Computed values

Experiment gives MgAl2O4 (spinel, Fd-3m) a thermal conductivity of 14.6 W/(m K) (298 K). magnesium aluminate (R3m, #160) (temperature: 300) was studied in Boltzmann equation in PET-MAD, on a structure that the potential relaxed and DFT didn't, where its average lattice thermal conductivity at 300 K from the Boltzmann transport equation with a machine-learned potential equals 24.54 W m-1 K-1, its lattice thermal conductivity (LTC) along the highest-LTC direction, MLFF-based BTE, 300 K equals 28.40 W m-1 K-1, its phonon thermal conductivity κ_ph in the direction where it is lowest, from the Boltzmann equation with an ML potential at 300 K equals 22.61 W m-1 K-1, its κ_L,max/κ_L,min at 300 K (MLIP, BTE) equals 1.26, its directionally averaged lattice thermal conductivity κ_L of the isotopically pure crystal at 300 K from the phonon BTE with an ML potential equals 24.77 W m-1 K-1 and its mean ratio of phonon linewidth to phonon frequency at 300 K from the Boltzmann equation with MLIP force constants equals 0.84 %.
SrI4 (P-1, #2) (temperature: 300) was studied in Boltzmann equation in PET-MAD, on a structure that the potential relaxed and DFT didn't, where its average lattice thermal conductivity at 300 K from the Boltzmann transport equation with a machine-learned potential equals 0.432 W m-1 K-1, its lattice thermal conductivity (LTC) along the highest-LTC direction, MLFF-based BTE, 300 K equals 0.63 W m-1 K-1, its phonon thermal conductivity κ_ph in the direction where it is lowest, from the Boltzmann equation with an ML potential at 300 K equals 0.26 W m-1 K-1, its κ_L,max/κ_L,min at 300 K (MLIP, BTE) equals 2.47, its directionally averaged lattice thermal conductivity κ_L of the isotopically pure crystal at 300 K from the phonon BTE with an ML potential equals 0.43 W m-1 K-1 and its mean ratio of phonon linewidth to phonon frequency at 300 K from the Boltzmann equation with MLIP force constants equals 4.78 %.
Within Boltzmann equation in PET-OMat, on a structure that the potential relaxed and DFT didn't, La4AuTe3 (Cmmm, #65) (temperature: 300) (remark: without scattering by electrons or spins; metallic, and in good metals electrons carry most of the heat; the lattice part leaves out scattering by electrons, so may be too high) is found to have an average lattice thermal conductivity at 300 K from the Boltzmann transport equation with a machine-learned potential of 8.16 W m-1 K-1, a lattice thermal conductivity (LTC) along the highest-LTC direction, MLFF-based BTE, 300 K of 8.34 W m-1 K-1, a phonon thermal conductivity κ_ph in the direction where it is lowest, from the Boltzmann equation with an ML potential at 300 K of 8.00 W m-1 K-1, a κ_L,max/κ_L,min at 300 K (MLIP, BTE) of 1.04, a directionally averaged lattice thermal conductivity κ_L of the isotopically pure crystal at 300 K from the phonon BTE with an ML potential of 8.28 W m-1 K-1 and a lattice thermal conductivity along the a axis at 300 K from the Boltzmann transport equation with a machine learning interatomic potential of 8.15 W m-1 K-1.
Within Boltzmann equation in PET-MAD, on a structure that the potential relaxed and DFT didn't, Cu2HgSiTe3Se (Cm, #8) (temperature: 300) is found to have an average lattice thermal conductivity at 300 K from the Boltzmann transport equation with a machine-learned potential of 1.85 W m-1 K-1, a lattice thermal conductivity (LTC) along the highest-LTC direction, MLFF-based BTE, 300 K of 1.96 W m-1 K-1, a phonon thermal conductivity κ_ph in the direction where it is lowest, from the Boltzmann equation with an ML potential at 300 K of 1.66 W m-1 K-1, a κ_L,max/κ_L,min at 300 K (MLIP, BTE) of 1.18, a directionally averaged lattice thermal conductivity κ_L of the isotopically pure crystal at 300 K from the phonon BTE with an ML potential of 1.86 W m-1 K-1 and a mean ratio of phonon linewidth to phonon frequency at 300 K from the Boltzmann equation with MLIP force constants of 2.74 %.
CuInSeS (I212121, #24) (temperature: 300) was studied in Boltzmann equation in PET-MAD, on a structure that the potential relaxed and DFT didn't, where its average lattice thermal conductivity at 300 K from the Boltzmann transport equation with a machine-learned potential equals 5.21 W m-1 K-1, its lattice thermal conductivity (LTC) along the highest-LTC direction, MLFF-based BTE, 300 K equals 5.24 W m-1 K-1, its phonon thermal conductivity κ_ph in the direction where it is lowest, from the Boltzmann equation with an ML potential at 300 K equals 5.13 W m-1 K-1, its κ_L,max/κ_L,min at 300 K (MLIP, BTE) equals 1.02, its directionally averaged lattice thermal conductivity κ_L of the isotopically pure crystal at 300 K from the phonon BTE with an ML potential equals 5.23 W m-1 K-1 and its mean ratio of phonon linewidth to phonon frequency at 300 K from the Boltzmann equation with MLIP force constants equals 3.33 %.
Within Boltzmann equation in PET-MAD, on a structure that the potential relaxed and DFT didn't, Sc2GeTe4 (C2/m, #12) (temperature: 300) is found to have an average lattice thermal conductivity at 300 K from the Boltzmann transport equation with a machine-learned potential of 1.06 W m-1 K-1, a lattice thermal conductivity (LTC) along the highest-LTC direction, MLFF-based BTE, 300 K of 1.26 W m-1 K-1, a phonon thermal conductivity κ_ph in the direction where it is lowest, from the Boltzmann equation with an ML potential at 300 K of 0.90 W m-1 K-1, a κ_L,max/κ_L,min at 300 K (MLIP, BTE) of 1.40, a directionally averaged lattice thermal conductivity κ_L of the isotopically pure crystal at 300 K from the phonon BTE with an ML potential of 1.07 W m-1 K-1 and a mean ratio of phonon linewidth to phonon frequency at 300 K from the Boltzmann equation with MLIP force constants of 4.24 %.
When LaSc3B4O12 (phase not stated) is measured, the thermal conductivity is 3.52 W/(m K) (undoped host). LaSc3B4O12 (R32, #155) (temperature: 300) was studied in Boltzmann equation in PET-MAD, on a structure that the potential relaxed and DFT didn't, where its average lattice thermal conductivity at 300 K from the Boltzmann transport equation with a machine-learned potential equals 2.44 W m-1 K-1, its lattice thermal conductivity (LTC) along the highest-LTC direction, MLFF-based BTE, 300 K equals 2.67 W m-1 K-1, its phonon thermal conductivity κ_ph in the direction where it is lowest, from the Boltzmann equation with an ML potential at 300 K equals 2.32 W m-1 K-1, its κ_L,max/κ_L,min at 300 K (MLIP, BTE) equals 1.15, its directionally averaged lattice thermal conductivity κ_L of the isotopically pure crystal at 300 K from the phonon BTE with an ML potential equals 2.46 W m-1 K-1 and its mean ratio of phonon linewidth to phonon frequency at 300 K from the Boltzmann equation with MLIP force constants equals 4.35 %.
ZnGa2Te4 (I-4) (temperature: 300) was studied in Boltzmann equation in PET-MAD, on a structure that the potential relaxed and DFT didn't, where its average lattice thermal conductivity at 300 K from the Boltzmann transport equation with a machine-learned potential equals 6.12 W m-1 K-1, its lattice thermal conductivity (LTC) along the highest-LTC direction, MLFF-based BTE, 300 K equals 6.80 W m-1 K-1, its phonon thermal conductivity κ_ph in the direction where it is lowest, from the Boltzmann equation with an ML potential at 300 K equals 5.79 W m-1 K-1, its κ_L,max/κ_L,min at 300 K (MLIP, BTE) equals 1.17, its directionally averaged lattice thermal conductivity κ_L of the isotopically pure crystal at 300 K from the phonon BTE with an ML potential equals 6.30 W m-1 K-1 and its mean ratio of phonon linewidth to phonon frequency at 300 K from the Boltzmann equation with MLIP force constants equals 0.80 %.
Within Boltzmann equation in PET-MAD, on a structure that the potential relaxed and DFT didn't, IrP3O9 (P-1, #2) (temperature: 300) is found to have an average lattice thermal conductivity at 300 K from the Boltzmann transport equation with a machine-learned potential of 3.86 W m-1 K-1, a lattice thermal conductivity (LTC) along the highest-LTC direction, MLFF-based BTE, 300 K of 4.45 W m-1 K-1, a phonon thermal conductivity κ_ph in the direction where it is lowest, from the Boltzmann equation with an ML potential at 300 K of 3.28 W m-1 K-1, a κ_L,max/κ_L,min at 300 K (MLIP, BTE) of 1.36, a directionally averaged lattice thermal conductivity κ_L of the isotopically pure crystal at 300 K from the phonon BTE with an ML potential of 3.87 W m-1 K-1 and a mean ratio of phonon linewidth to phonon frequency at 300 K from the Boltzmann equation with MLIP force constants of 1.94 %.
LaZnAsO (P4/nmm, #129) (temperature: 300, grain: 20) was studied in Boltzmann equation in PET-MAD, on a structure that the potential relaxed and DFT didn't, where its average lattice thermal conductivity at 300 K from the Boltzmann transport equation with a machine-learned potential equals 6.12 W m-1 K-1, its lattice thermal conductivity (LTC) along the highest-LTC direction, MLFF-based BTE, 300 K equals 7.89 W m-1 K-1, its phonon thermal conductivity κ_ph in the direction where it is lowest, from the Boltzmann equation with an ML potential at 300 K equals 2.59 W m-1 K-1, its κ_L,max/κ_L,min at 300 K (MLIP, BTE) equals 3.05, its directionally averaged lattice thermal conductivity κ_L of the isotopically pure crystal at 300 K from the phonon BTE with an ML potential equals 6.16 W m-1 K-1 and its mean ratio of phonon linewidth to phonon frequency at 300 K from the Boltzmann equation with MLIP force constants equals 2.18 %.
AgCdInPo3 (Cm, #8) (temperature: 300) was studied in Boltzmann equation in PET-MAD, on a structure that the potential relaxed and DFT didn't (remark: without scattering by electrons; metallic, and in good metals electrons carry most of the heat; the lattice part leaves out scattering by electrons, so may be too high), where its average lattice thermal conductivity at 300 K from the Boltzmann transport equation with a machine-learned potential equals 1.84 W m-1 K-1, its lattice thermal conductivity (LTC) along the highest-LTC direction, MLFF-based BTE, 300 K equals 1.98 W m-1 K-1, its phonon thermal conductivity κ_ph in the direction where it is lowest, from the Boltzmann equation with an ML potential at 300 K equals 1.74 W m-1 K-1, its κ_L,max/κ_L,min at 300 K (MLIP, BTE) equals 1.13, its directionally averaged lattice thermal conductivity κ_L of the isotopically pure crystal at 300 K from the phonon BTE with an ML potential equals 1.84 W m-1 K-1 and its lattice thermal conductivity along the a axis at 300 K from the Boltzmann transport equation with a machine learning interatomic potential equals 1.93 W m-1 K-1.
ScAlCO (P63mc, #186) (temperature: 300) was studied in Boltzmann equation in PET-MAD, on a structure that the potential relaxed and DFT didn't, where its average lattice thermal conductivity at 300 K from the Boltzmann transport equation with a machine-learned potential equals 25.58 W m-1 K-1, its lattice thermal conductivity (LTC) along the highest-LTC direction, MLFF-based BTE, 300 K equals 27.10 W m-1 K-1, its phonon thermal conductivity κ_ph in the direction where it is lowest, from the Boltzmann equation with an ML potential at 300 K equals 22.55 W m-1 K-1, its κ_L,max/κ_L,min at 300 K (MLIP, BTE) equals 1.20, its directionally averaged lattice thermal conductivity κ_L of the isotopically pure crystal at 300 K from the phonon BTE with an ML potential equals 25.60 W m-1 K-1 and its mean ratio of phonon linewidth to phonon frequency at 300 K from the Boltzmann equation with MLIP force constants equals 0.96 %.
Y6Pt2C (C2/m, #12) (temperature: 300) was studied in Boltzmann equation in PET-OMat, on a structure that the potential relaxed and DFT didn't (remark: without scattering by electrons or spins; metallic, and in good metals electrons carry most of the heat; the lattice part leaves out scattering by electrons, so may be too high), where its average lattice thermal conductivity at 300 K from the Boltzmann transport equation with a machine-learned potential equals 1.48 W m-1 K-1, its lattice thermal conductivity (LTC) along the highest-LTC direction, MLFF-based BTE, 300 K equals 1.80 W m-1 K-1, its phonon thermal conductivity κ_ph in the direction where it is lowest, from the Boltzmann equation with an ML potential at 300 K equals 1.24 W m-1 K-1, its κ_L,max/κ_L,min at 300 K (MLIP, BTE) equals 1.44, its directionally averaged lattice thermal conductivity κ_L of the isotopically pure crystal at 300 K from the phonon BTE with an ML potential equals 1.48 W m-1 K-1 and its lattice thermal conductivity along the a axis at 300 K from the Boltzmann transport equation with a machine learning interatomic potential equals 1.40 W m-1 K-1.
Within Boltzmann equation in PET-MAD, on a structure that the potential relaxed and DFT didn't, Y6WO12 (R-3, #148) (temperature: 300) is found to have an average lattice thermal conductivity at 300 K from the Boltzmann transport equation with a machine-learned potential of 4.26 W m-1 K-1, a lattice thermal conductivity (LTC) along the highest-LTC direction, MLFF-based BTE, 300 K of 5.23 W m-1 K-1, a phonon thermal conductivity κ_ph in the direction where it is lowest, from the Boltzmann equation with an ML potential at 300 K of 3.77 W m-1 K-1, a κ_L,max/κ_L,min at 300 K (MLIP, BTE) of 1.39, a directionally averaged lattice thermal conductivity κ_L of the isotopically pure crystal at 300 K from the phonon BTE with an ML potential of 4.26 W m-1 K-1 and a mean ratio of phonon linewidth to phonon frequency at 300 K from the Boltzmann equation with MLIP force constants of 2.52 %.
Within Boltzmann equation in PET-MAD, on a structure that the potential relaxed and DFT didn't, ThHf2N4 (Pnma) (temperature: 300) is found to have an average lattice thermal conductivity at 300 K from the Boltzmann transport equation with a machine-learned potential of 6.63 W m-1 K-1, a lattice thermal conductivity (LTC) along the highest-LTC direction, MLFF-based BTE, 300 K of 10.35 W m-1 K-1, a phonon thermal conductivity κ_ph in the direction where it is lowest, from the Boltzmann equation with an ML potential at 300 K of 4.66 W m-1 K-1, a κ_L,max/κ_L,min at 300 K (MLIP, BTE) of 2.22, a directionally averaged lattice thermal conductivity κ_L of the isotopically pure crystal at 300 K from the phonon BTE with an ML potential of 6.65 W m-1 K-1 and a mean ratio of phonon linewidth to phonon frequency at 300 K from the Boltzmann equation with MLIP force constants of 1.89 %.
iron borate (R-3c, #167) (temperature: 300) was studied in Boltzmann equation in PET-OMat, on a structure that the potential relaxed and DFT didn't, where its average lattice thermal conductivity at 300 K from the Boltzmann transport equation with a machine-learned potential equals 16.18 W m-1 K-1, its lattice thermal conductivity (LTC) along the highest-LTC direction, MLFF-based BTE, 300 K equals 16.76 W m-1 K-1, its phonon thermal conductivity κ_ph in the direction where it is lowest, from the Boltzmann equation with an ML potential at 300 K equals 15.90 W m-1 K-1, its κ_L,max/κ_L,min at 300 K (MLIP, BTE) equals 1.05, its directionally averaged lattice thermal conductivity κ_L of the isotopically pure crystal at 300 K from the phonon BTE with an ML potential equals 16.40 W m-1 K-1 and its mean ratio of phonon linewidth to phonon frequency at 300 K from the Boltzmann equation with MLIP force constants equals 0.99 %.